Calculated properties

Task: estimate the DFT-r2SCAN result for Ni→Ru substitution (Ni in place of Ru) at the Σ3 (112)[1-10] symmetric tilt GB in CsCl-structure RuAl (most energetically favourable site, 1 impurity atom per 0.87 nm²) (remark: the host has moments that may be an artifact).
Answer: shortest Ni-Al distance from the solute 2.52 angstrom, shortest Ni-Ru distance from the solute 2.59 angstrom, Bader charge on the Ni solute atom -0.90 e and Voronoi volume of the Ni solute 13.3 Å³